Calculated properties

Crystal  Symmetry  Case  Theory  Remark  Result
Mg2SnZnO4  P2/m  at 4 GPa  PBEsol  doubtful  effective mass of electrons 0.46 m_e
trigonal GeHfS2Te2  P-3m1  -  r2SCAN+rVV10  -  ΔHf -0.6 eV/atom
Pt5S8Se2  P-3m1  +3% uniaxial strain along [1-100], other dimensions held  r2SCAN+D3(BJ)  -  strain energy per atom 10.49 meV atom⁻¹; tension-positive uniaxial stress 5.876 GPa
cubic PuIn3  Pm-3m  -  PBEsol  not the ground state  mean atomic volume 24 A^3/atom